Relaxed structures from a DFT study of these cases:
- C on O's site with added H near the interface of amorphous HfO2 on amorphous InGaZnO4
- C on O's site near the interface of amorphous HfO2 on amorphous InGaZnO4

They can include metastable forms and reference structures, such as a clean host or a free molecule. Learned potentials proposed many of the starting structures, and made any amorphous part.

A periodic cell (CGa20Hf40In20O159Zn20, charge +3, net moment 1 μB), relaxed in HSE06:
260
Lattice="11 0 0 0 11 0 0 0 26.3517" pbc="T T T"
O 7.896 1.004 0.038
O 6.113 8.359 0.218
O 5.274 0.021 0.419
O 4.468 5.705 0.402
O 0.056 7.21 0.733
O 3.472 8.249 0.725
In 9.518 2.348 0.834
Ga 1.147 4.35 0.819
Zn 5.309 1.987 1.054
C 10.841 6.1 1.071
O 7.762 9.802 1.624
O 0.838 9.934 1.644
O 0.814 2.618 1.74
In 1.939 0.856 1.827
O 7.374 5.515 1.826
Zn 7.032 7.534 1.778
In 9.786 9.331 1.761
In 4.796 9.598 1.867
Zn 7.4 0.665 2.099
In 3.652 6.545 2.111
O 3.698 2.024 2.231
O 2.079 5.099 2.222
O 6.727 2.556 2.265
Ga 9.226 5.64 2.507
O 8.859 7.541 2.495
O 9.484 3.772 2.586
O 9.256 1.115 2.805
Zn 6.237 4.304 2.928
O 5.286 7.776 2.888
O 3.096 10.392 2.948
O 1.955 7.538 3.046
Zn 3.199 3.65 3.058
O 5.866 10.923 3.226
Ga 1.542 9.27 3.444
O 4.562 5.027 3.556
In 0.225 3.024 3.702
Zn 8.257 2.64 3.793
Zn 4.221 0.917 3.853
Ga 1.361 5.964 3.936
O 10.458 9.348 3.856
O 10.514 6.008 3.962
O 1.067 0.99 4.152
O 1.747 4.116 4.522
O 7.713 6.067 4.621
In 9.2 7.673 4.634
In 10.034 0.283 4.653
In 5.853 7.182 4.773
Ga 6.678 10.388 4.784
O 6.881 3.35 4.965
O 7.276 8.712 5.001
O 3.845 2.387 5.214
O 9.993 2.588 5.281
O 2.696 6.356 5.263
O 1.923 9.35 5.317
O 8.021 0.53 5.396
In 3.603 4.5 5.7
O 5.254 0.076 5.761
Zn 5.581 2.148 5.942
Ga 7.246 4.859 5.915
In 1.789 0.474 6.078
O 5.532 5.632 6.223
Ga 2.745 7.918 6.171
O 4.587 8.293 6.453
O 10.833 10.713 6.545
O 9.811 7.558 6.619
Ga 10.594 3.103 6.953
Zn 0.23 8.808 7.016
Ga 7.912 0.998 7.194
Ga 4.699 10.051 7.175
O 0.01 4.804 7.473
O 8.239 4.886 7.46
O 0.962 1.919 7.561
O 6.5 2.118 7.622
O 2.971 10.579 7.584
O 3.167 4.459 7.709
Ga 9.665 6.089 7.675
Zn 5.412 6.929 7.722
O 1.748 7.585 7.668
O 9.222 2.216 7.883
Zn 1.686 5.666 8.152
O 8.522 10.635 8.232
In 10.435 0.468 8.597
O 7.079 7.271 8.631
O 5.772 10.374 8.57
O 0.469 9.582 8.928
In 7.706 3.438 8.966
Zn 2.052 2.281 9.1
In 7.465 9.181 9.196
Ga 2.306 9.926 9.238
Zn 5.472 1.236 9.326
O 4.441 6.404 9.274
Ga 4.133 4.491 9.358
O 10.157 6.665 9.408
O 3.956 2.606 9.517
O 6.047 4.466 10.018
O 3.592 8.87 9.983
Ga 10.797 8.336 10.146
O 2.08 0.44 10.196
O 2.349 5.383 10.178
O 7.085 1.894 10.267
O 10.047 1.022 10.533
In 6.282 6.599 10.525
Ga 3.093 7.113 10.563
O 9.169 9.051 10.628
O 8.852 3.961 10.678
Ga 9.549 5.662 10.85
O 1.39 2.714 10.918
O 6.391 8.792 10.999
O 4.962 0.523 11.137
O 1.34 7.915 11.074
Ga 4.789 9.728 11.177
In 8.24 0.611 11.367
In 3.385 1.789 11.502
Zn 0.653 0.624 11.59
O 8.102 6.456 11.631
Zn 6.773 3.358 11.695
Ga 1.689 4.349 11.666
O 10.931 5.105 11.921
O 4.524 6.724 11.876
O 3.541 3.872 12.074
In 9.785 3.183 12.473
In 8.554 8.453 12.571
O 0.256 9.951 12.577
O 4.157 9.335 12.841
O 7.889 2.138 12.895
Ga 4.463 5.188 12.863
Ga 1.016 8.32 12.963
O 8.052 10.499 13.056
O 10.782 1.585 13.249
O 6.2 4.533 13.173
O 2.641 1.006 13.281
O 10.356 7.448 13.317
O 1.968 6.695 13.431
Zn 5.49 8.197 13.512
O 1.241 3.928 13.585
Zn 7.755 5.806 13.734
O 7.21 7.639 13.866
O 9.364 4.576 14.02
Zn 10.288 10.735 13.987
Hf 0.206 5.701 14.106
Zn 3.212 10.32 14.158
Hf 1.448 2.126 14.446
Hf 7.452 0.971 14.648
O 4.238 5.492 14.686
O 1.82 8.846 14.744
O 5.686 2.26 15.062
Hf 2.972 7.116 15.233
O 4.71 8.169 15.34
Hf 5.675 4.24 15.37
O 8.997 10.906 15.434
O 0.688 0.315 15.553
O 6.091 10.825 15.695
O 8.473 2.369 15.756
O 2.9 2.605 15.828
O 7.332 5.238 15.758
O 1.635 5.651 15.805
O 0.149 2.801 15.946
O 10.197 6.016 15.906
O 3.357 10.715 16.068
Hf 9.186 4.277 16.216
Hf 4.527 1.261 16.48
Hf 10.045 1.175 16.62
Hf 5.858 9.046 16.724
Hf 1.344 9.72 16.709
O 7.56 8.11 16.918
O 2.432 7.839 17.108
O 10.826 8.271 17.149
O 5.36 4.249 17.299
Hf 1.76 3.335 17.448
Hf 0.601 6.404 17.409
O 10.871 4.337 17.666
O 5.139 7.396 17.903
O 10.47 10.607 17.887
O 5.858 1.436 17.998
O 8.318 4.633 18.026
Hf 6.802 6.121 18.093
Hf 9.071 8.799 18.129
O 3.49 2.26 18.226
O 9.394 2.028 18.359
O 2.264 10.209 18.383
O 2.108 5.135 18.513
O 5.145 9.9 18.503
O 1.072 1.923 18.617
O 8 10.444 18.613
Hf 3.646 8.459 18.973
Hf 5.253 3.17 19.059
O 8.137 7.219 19.166
Hf 9.805 3.882 19.349
O 10.592 6.134 19.324
Hf 2.582 0.853 19.622
O 5.887 5.24 19.642
O 1.769 7.729 19.612
Hf 6.333 0.238 19.72
Hf 9.662 0.466 19.684
O 10.027 8.88 20.047
O 6.883 2.45 20.095
O 4.571 1.261 20.336
Hf 1.37 5.741 20.308
O 3.019 9.904 20.604
O 0.474 0.153 20.673
O 4.183 3.792 20.698
O 0.485 3.992 20.672
O 8.745 4.901 20.742
O 4.333 7.575 20.681
O 9.627 2.272 20.856
Hf 9.254 6.961 20.918
Hf 0.982 9.067 20.892
O 8.143 0.1 20.996
O 2.298 1.976 21.342
Hf 4.706 5.617 21.416
O 5.911 10.019 21.442
Hf 7.547 3.516 21.653
O 0.276 7.109 21.672
Hf 0.411 2.267 21.843
O 7.689 8.005 21.79
O 2.61 5.849 21.892
Hf 4.152 2.312 22.244
O 6.546 5.233 22.208
Hf 4.165 9.269 22.254
Hf 7.679 9.918 22.536
O 2.148 8.663 22.567
O 6.212 2.35 22.82
O 4.053 0.226 22.876
O 9.065 6.283 22.97
O 4.26 4.282 23.128
O 9.782 9.253 23.05
O 8.608 3.277 23.338
Hf 1.687 6.888 23.344
O 5.181 7.63 23.256
Hf 7.101 6.756 23.447
O 0.689 0.913 23.456
O 0.398 3.463 23.497
O 8.64 0.458 23.833
O 3.25 2.173 24.199
O 7.618 8.608 24.328
O 6.279 0.041 24.409
Hf 9.739 4.603 24.435
O 0.123 6.231 24.423
Hf 10.403 10.739 24.423
Hf 7.341 2.015 24.574
Hf 9.761 7.806 24.555
O 3.072 6.339 24.656
O 3.82 9.354 24.721
O 0.605 8.891 24.792
Hf 4.241 0.369 24.871
O 5.955 5.768 24.889
Hf 1.266 2.283 24.976
Hf 4.189 4.313 25.099
O 8.622 6.223 25.331
Hf 4.621 7.424 25.393
O 5.499 2.724 25.575
O 8.3 3.537 25.761
O 10.786 1.112 25.902
O 9.379 9.428 25.931
Hf 7.28 9.992 25.939
O 2.426 3.748 25.982
O 10.837 3.729 25.956
O 2.441 0.472 26.091
In 1.982 9.356 26.203
Zn 7.209 5.112 26.302

A periodic cell (CGa20Hf40In20O159Zn20, charge +2), relaxed in HSE06:
260
Lattice="11 0 0 0 11 0 0 0 26.3517" pbc="T T T"
O 7.817 0.918 0.044
O 6.008 8.304 0.16
O 5.247 10.927 0.388
O 4.902 4.643 0.719
C 0.199 6.227 0.697
O 3.498 7.912 0.676
In 1.382 8.12 0.677
In 9.402 2.281 0.842
Ga 1.121 4.452 0.808
O 9.975 6.287 0.758
Zn 5.149 1.938 0.994
O 7.584 9.676 1.629
O 0.686 9.961 1.598
In 1.818 0.837 1.681
Zn 7.136 7.647 1.72
O 7.281 5.615 1.794
In 4.692 9.45 1.759
O 0.92 2.85 1.934
In 4.13 6.204 1.871
In 9.642 9.62 1.892
Zn 7.21 0.541 2.047
O 3.627 1.96 2.214
O 2.317 5.294 2.163
O 6.603 2.374 2.295
Zn 6.093 4.184 2.47
O 9.213 0.905 2.602
O 9.194 3.714 2.637
O 8.912 7.559 2.626
Ga 8.954 5.626 2.713
O 3.071 10.299 2.745
O 5.334 7.662 2.818
O 1.544 7.826 2.919
Zn 3.066 3.589 2.952
O 5.757 10.757 3.347
O 4.668 4.824 3.616
Ga 1.42 9.561 3.56
Zn 4.086 0.757 3.715
In 0.081 3.588 3.705
Ga 1.545 6.167 3.709
Zn 8.011 2.475 3.779
O 10.696 5.7 3.754
O 1.163 0.562 3.975
O 10.335 9.446 3.959
O 1.94 4.193 4.501
O 7.907 5.932 4.542
In 10.144 0.445 4.627
In 5.952 7.132 4.68
In 9.233 7.774 4.674
Ga 6.776 10.363 4.802
O 2.97 6.599 4.939
O 7.314 8.655 5.017
O 8.111 0.638 5.212
O 10.249 2.563 5.239
O 6.819 3.173 5.162
O 3.653 1.704 5.36
O 1.98 9.371 5.392
In 3.702 4.721 5.564
Ga 7.305 4.764 5.864
In 1.966 0.559 6.062
Zn 5.384 2.066 6.066
Ga 2.891 7.965 6.142
O 5.672 5.707 6.167
O 5.868 0.042 6.251
O 4.699 8.354 6.508
O 10.952 10.766 6.511
O 9.974 7.516 6.556
Zn 0.399 8.835 6.898
Ga 10.654 3.046 6.977
Ga 7.733 0.973 7.064
O 0.076 4.762 7.449
O 8.295 4.896 7.419
Ga 4.827 10.031 7.38
O 1.012 1.913 7.606
O 3.339 4.504 7.559
Ga 9.747 6.064 7.63
O 1.841 7.478 7.55
O 3.085 10.578 7.634
O 6.438 2.168 7.72
Zn 5.523 6.957 7.707
O 9.18 2.176 7.761
O 8.445 10.591 8.046
Zn 1.766 5.602 8.104
In 10.368 0.398 8.461
O 7.149 7.302 8.662
In 7.772 3.421 8.937
O 0.544 9.546 8.866
O 5.707 10.325 8.931
Zn 2.038 2.227 9.173
O 4.502 6.41 9.233
Ga 2.352 9.955 9.247
Ga 4.213 4.502 9.287
In 7.532 9.207 9.257
Zn 5.503 1.311 9.421
O 10.207 6.651 9.361
O 3.941 2.655 9.54
O 6.104 4.474 9.996
O 3.613 8.864 9.993
O 2.397 5.363 10.11
Ga 10.863 8.313 10.086
O 2.152 0.437 10.258
O 7.156 1.928 10.306
O 10.082 0.927 10.414
In 6.32 6.604 10.529
Ga 3.133 7.109 10.529
O 9.245 9.033 10.598
O 8.936 3.954 10.654
Ga 9.59 5.67 10.815
O 1.378 2.717 10.963
O 1.367 7.889 11.066
O 6.465 8.78 11.078
Ga 4.868 9.786 11.106
O 5.015 0.603 11.244
In 8.329 0.681 11.407
Zn 0.649 0.617 11.557
In 3.403 1.821 11.562
Ga 1.704 4.376 11.648
O 8.15 6.45 11.62
Zn 6.824 3.389 11.698
O 4.539 6.717 11.841
O 10.978 5.169 11.908
O 3.511 3.9 12.134
In 9.855 3.256 12.514
In 8.587 8.464 12.546
O 0.291 9.971 12.593
O 4.197 9.376 12.783
O 7.947 2.188 12.925
Ga 4.477 5.215 12.869
Ga 1.043 8.337 12.952
O 8.155 10.527 13.067
O 10.786 1.582 13.209
O 6.216 4.56 13.16
O 2.666 1.031 13.33
O 10.384 7.48 13.334
O 1.998 6.717 13.451
Zn 5.529 8.263 13.48
O 1.188 3.937 13.594
Zn 7.775 5.84 13.735
O 7.236 7.669 13.847
O 9.386 4.635 14.032
Zn 10.27 10.75 13.983
Hf 0.235 5.742 14.136
Zn 3.268 10.325 14.14
Hf 1.437 2.132 14.457
Hf 7.477 1.028 14.675
O 4.268 5.534 14.691
O 1.847 8.872 14.748
O 5.701 2.307 15.066
Hf 3 7.149 15.248
O 4.726 8.226 15.311
Hf 5.702 4.284 15.376
O 9.011 10.965 15.468
O 0.686 0.357 15.569
O 7.354 5.28 15.749
O 6.104 10.874 15.691
O 8.474 2.421 15.791
O 2.892 2.648 15.82
O 1.663 5.681 15.842
O 0.135 2.852 15.943
O 10.228 6.066 15.928
O 3.377 10.746 16.058
Hf 9.208 4.33 16.236
Hf 4.523 1.309 16.474
Hf 10.057 1.229 16.664
Hf 5.858 9.095 16.723
Hf 1.352 9.755 16.699
O 7.576 8.2 16.913
O 2.447 7.88 17.117
O 10.841 8.318 17.179
O 5.368 4.292 17.299
Hf 1.767 3.399 17.44
Hf 0.626 6.45 17.461
O 10.881 4.386 17.678
O 5.141 7.436 17.872
O 10.444 10.649 17.921
O 5.83 1.472 17.998
O 8.329 4.688 18.029
Hf 6.796 6.16 18.121
Hf 9.072 8.854 18.146
O 3.474 2.325 18.221
O 9.389 2.079 18.396
O 2.263 10.26 18.365
O 5.141 9.931 18.512
O 1.057 1.948 18.554
O 2.105 5.184 18.552
O 7.983 10.49 18.66
Hf 3.626 8.497 18.954
Hf 5.23 3.224 19.066
O 8.136 7.267 19.167
Hf 9.823 3.938 19.374
O 10.6 6.154 19.363
Hf 2.544 0.905 19.612
O 5.883 5.293 19.649
O 1.731 7.767 19.609
Hf 6.308 0.275 19.74
Hf 9.627 0.509 19.72
O 6.856 2.47 20.085
O 10.007 8.919 20.083
O 4.537 1.314 20.316
Hf 1.383 5.776 20.382
O 4.279 7.6 20.617
O 2.974 9.954 20.607
O 0.442 0.196 20.686
O 4.126 3.88 20.669
O 0.487 4.017 20.7
O 8.721 4.926 20.736
O 9.598 2.326 20.89
Hf 9.25 6.993 20.936
Hf 0.969 9.096 20.916
O 8.126 0.146 21.054
O 2.255 2.021 21.324
Hf 4.689 5.703 21.452
O 5.891 10.053 21.454
Hf 7.578 3.485 21.65
O 0.273 7.144 21.708
O 7.668 8.022 21.806
Hf 0.383 2.274 21.902
O 2.588 5.946 21.991
Hf 4.126 2.388 22.198
O 6.549 5.188 22.203
Hf 4.133 9.352 22.25
O 2.099 8.726 22.61
Hf 7.674 9.926 22.58
O 3.991 0.341 22.848
O 6.207 2.351 22.787
O 9.062 6.305 22.924
O 4.285 4.337 23.099
O 5.106 7.508 23.061
O 9.776 9.199 23.152
O 8.605 3.206 23.357
Hf 7.089 6.688 23.423
O 0.645 0.891 23.52
O 0.341 3.465 23.52
Hf 1.603 6.972 23.466
O 8.711 0.377 23.937
O 3.187 2.334 24.101
O 6.305 0.003 24.31
O 7.518 8.567 24.323
Hf 7.332 1.913 24.531
Hf 9.683 4.514 24.497
O 0.036 6.147 24.47
O 4.035 9.413 24.481
Hf 9.668 7.739 24.605
Hf 10.499 10.615 24.567
Hf 4.194 0.478 24.848
O 3.007 6.379 24.81
O 5.739 5.844 24.931
O 0.566 8.665 24.947
Hf 1.239 2.261 25.034
Hf 4.146 4.165 25.056
O 8.364 6.108 25.135
Hf 4.574 7.6 25.136
O 5.366 2.407 25.437
O 8.145 3.473 25.789
O 2.348 3.825 25.941
Hf 7.204 9.955 25.885
O 2.502 0.8 26.025
O 10.811 1.024 26.044
O 10.732 3.586 26
O 9.293 9.355 25.999
Zn 7.033 5.078 26.276

A periodic cell (CGa20Hf40In20O159Zn20, charge +2), relaxed in HSE06:
260
Lattice="11 0 0 0 11 0 0 0 26.3517" pbc="T T T"
O 7.871 1.019 0.05
In 1.805 9.342 0.02
O 6.045 8.407 0.191
O 5.258 0.064 0.414
O 4.446 5.747 0.366
O 3.446 8.3 0.604
Ga 1.086 4.545 0.796
O 10.971 7.289 0.782
In 9.522 2.341 0.895
Zn 5.253 2.019 1.03
C 10.774 6.091 1.029
O 7.715 9.762 1.613
O 7.198 5.528 1.677
Zn 6.95 7.553 1.733
O 0.709 10.028 1.661
In 9.747 9.201 1.772
In 4.798 9.603 1.825
In 1.792 0.965 1.871
O 0.731 2.835 1.894
In 3.616 6.667 2.014
Zn 7.358 0.624 2.102
Ga 9.075 5.627 2.067
O 3.629 2.059 2.196
O 6.614 2.475 2.347
O 2.157 5.215 2.259
O 8.752 7.452 2.52
O 9.217 3.824 2.599
O 9.211 1.122 2.734
O 3.114 10.387 2.788
Zn 6.259 4.281 2.898
O 5.244 7.752 2.872
Zn 3.148 3.692 2.999
O 1.948 7.729 2.998
O 5.83 10.845 3.343
Ga 1.509 9.471 3.517
Zn 4.159 0.857 3.718
In 0.034 3.685 3.727
O 4.625 4.9 3.679
Zn 8.152 2.503 3.849
Ga 1.52 6.152 3.907
O 10.392 9.26 3.865
O 1.159 0.547 3.996
O 10.707 5.846 3.971
In 10.137 0.317 4.552
O 1.914 4.118 4.561
O 7.691 5.933 4.611
In 9.221 7.509 4.59
In 5.872 7.113 4.738
Ga 6.815 10.313 4.798
O 7.323 8.603 4.948
O 6.807 3.197 5.113
O 10.187 2.569 5.205
O 2.903 6.503 5.157
O 8.146 0.564 5.255
O 3.663 1.75 5.372
O 1.97 9.338 5.388
In 3.667 4.617 5.666
Ga 7.225 4.765 5.939
In 1.954 0.536 6.041
Zn 5.429 2.027 6.04
O 5.848 0.005 6.213
Ga 2.853 7.965 6.232
O 5.567 5.64 6.266
O 4.681 8.327 6.533
O 10.926 10.739 6.476
O 9.903 7.491 6.551
Ga 10.64 3.03 6.936
Zn 0.312 8.814 6.871
Ga 7.768 0.94 7.074
Ga 4.822 10.022 7.366
O 0.045 4.74 7.462
O 8.264 4.872 7.458
O 0.998 1.888 7.581
Ga 9.72 6.047 7.635
O 1.788 7.507 7.641
O 3.071 10.551 7.614
O 6.457 2.137 7.698
O 3.243 4.438 7.655
Zn 5.484 6.932 7.747
O 9.186 2.156 7.761
Zn 1.718 5.607 8.14
O 8.448 10.575 8.093
In 10.378 0.396 8.452
O 7.123 7.273 8.68
In 7.771 3.391 8.944
O 0.509 9.553 8.861
O 5.695 10.307 8.923
Zn 2.041 2.22 9.142
Ga 2.33 9.924 9.227
Ga 4.176 4.476 9.336
O 4.474 6.383 9.274
In 7.515 9.177 9.259
Zn 5.498 1.282 9.412
O 10.189 6.639 9.368
O 3.945 2.614 9.552
O 6.082 4.446 10.026
O 3.598 8.847 9.988
Ga 10.842 8.308 10.074
O 2.146 0.416 10.233
O 2.373 5.356 10.156
O 7.144 1.902 10.297
O 10.073 0.934 10.411
In 6.305 6.574 10.544
Ga 3.111 7.099 10.552
O 9.225 9.021 10.608
O 8.92 3.94 10.657
Ga 9.577 5.656 10.817
O 1.381 2.694 10.95
O 1.346 7.891 11.06
O 6.445 8.756 11.084
Ga 4.85 9.768 11.098
O 5.021 0.578 11.251
In 8.318 0.647 11.383
Zn 0.644 0.617 11.536
In 3.396 1.787 11.546
O 8.137 6.429 11.633
Zn 6.791 3.363 11.694
Ga 1.694 4.346 11.661
O 10.956 5.14 11.917
O 4.533 6.707 11.875
O 3.518 3.87 12.124
In 9.818 3.233 12.504
In 8.562 8.447 12.547
O 0.289 9.975 12.579
O 4.167 9.354 12.771
O 7.92 2.164 12.91
Ga 4.466 5.185 12.876
Ga 1.03 8.336 12.939
O 8.139 10.513 13.056
O 10.775 1.582 13.212
O 6.208 4.538 13.178
O 2.662 1.022 13.327
O 10.371 7.475 13.328
O 1.983 6.711 13.43
Zn 5.498 8.214 13.439
O 1.201 3.931 13.594
Zn 7.761 5.825 13.735
O 7.214 7.652 13.852
O 9.371 4.612 14.033
Zn 10.255 10.74 13.959
Hf 0.22 5.734 14.114
Zn 3.258 10.314 14.127
Hf 1.433 2.121 14.447
Hf 7.457 1.009 14.653
O 4.248 5.506 14.698
O 1.837 8.866 14.733
O 5.685 2.289 15.071
Hf 2.989 7.143 15.224
O 4.722 8.202 15.292
Hf 5.69 4.267 15.38
O 8.991 10.938 15.445
O 0.676 0.342 15.551
O 6.09 10.86 15.684
O 8.461 2.402 15.765
O 2.881 2.618 15.832
O 7.341 5.269 15.764
O 1.643 5.684 15.808
O 0.131 2.826 15.947
O 10.206 6.05 15.914
O 3.367 10.727 16.05
Hf 9.199 4.308 16.225
Hf 4.518 1.285 16.479
Hf 10.037 1.202 16.627
Hf 5.858 9.072 16.694
Hf 1.36 9.751 16.686
O 7.573 8.174 16.892
O 2.45 7.874 17.098
O 10.838 8.31 17.147
O 5.366 4.279 17.308
Hf 1.757 3.366 17.446
Hf 0.613 6.443 17.416
O 10.877 4.372 17.665
O 5.145 7.425 17.868
O 10.463 10.642 17.894
O 5.844 1.466 17.999
O 8.323 4.661 18.028
Hf 6.792 6.141 18.1
Hf 9.071 8.841 18.116
O 3.481 2.298 18.23
O 9.391 2.064 18.364
O 2.262 10.258 18.364
O 2.112 5.165 18.513
O 5.151 9.926 18.487
O 1.064 1.962 18.622
O 7.999 10.483 18.619
Hf 3.643 8.494 18.946
Hf 5.239 3.207 19.076
O 8.139 7.253 19.144
O 10.594 6.159 19.322
Hf 9.811 3.917 19.352
Hf 2.573 0.889 19.631
O 5.877 5.284 19.644
O 1.752 7.76 19.579
Hf 6.322 0.27 19.715
Hf 9.656 0.502 19.686
O 10.018 8.916 20.044
O 6.874 2.473 20.093
O 4.562 1.298 20.335
Hf 1.38 5.776 20.313
O 4.308 7.601 20.631
O 3.012 9.935 20.584
O 0.472 0.186 20.669
O 4.182 3.835 20.715
O 0.485 4.031 20.677
O 8.738 4.925 20.736
O 9.621 2.311 20.863
Hf 9.257 6.986 20.903
Hf 0.98 9.1 20.867
O 8.138 0.14 20.999
O 2.288 2.015 21.353
Hf 4.699 5.679 21.451
O 5.905 10.049 21.451
Hf 7.56 3.518 21.657
O 0.27 7.143 21.657
O 7.686 8.03 21.761
Hf 0.407 2.307 21.86
O 2.597 5.91 21.905
O 6.553 5.223 22.197
Hf 4.152 9.292 22.244
Hf 4.145 2.351 22.265
O 2.119 8.712 22.547
Hf 7.688 9.931 22.522
O 6.205 2.39 22.828
O 4.008 0.275 22.853
O 9.065 6.319 22.944
O 4.222 4.309 23.133
O 5.135 7.533 23.116
O 9.758 9.261 23.076
O 8.616 3.275 23.351
Hf 7.105 6.762 23.409
Hf 1.645 6.949 23.353
O 0.645 0.95 23.473
O 0.416 3.503 23.499
O 8.613 0.451 23.866
O 3.265 2.208 24.261
O 7.527 8.638 24.302
O 6.231 0.134 24.434
O 0.092 6.248 24.436
Hf 9.727 4.596 24.462
O 3.927 9.332 24.542
Hf 10.387 10.749 24.452
Hf 7.32 2.042 24.597
O 3.026 6.366 24.648
Hf 9.729 7.808 24.576
O 5.901 5.815 24.823
O 0.595 8.9 24.795
Hf 4.173 0.319 24.86
Hf 1.242 2.309 25.004
Hf 4.121 4.344 25.106
O 8.55 6.225 25.285
Hf 4.605 7.452 25.299
O 5.549 2.907 25.635
O 8.295 3.549 25.779
O 10.804 3.672 25.935
O 9.333 9.434 25.917
Hf 7.252 10.034 25.919
O 10.806 1.099 25.956
O 2.369 3.793 26.026
O 2.409 0.43 26.1
Zn 7.047 5.024 26.19
